DFT results

| formula | functional | remark | excess energy of N on a substitutional site over the most favorable N configuration there [eV] | energy of the N interstitial relative to the lowest-energy N configuration there [eV] |
|---|---|---|---|---|
| N diffusion along the Σ11 [1-10] symmetric tilt boundary with a (113) boundary plane in fcc Rh | PBEsol | the same calculation in r2SCAN missed its lab check | 1.22 | 0.00 |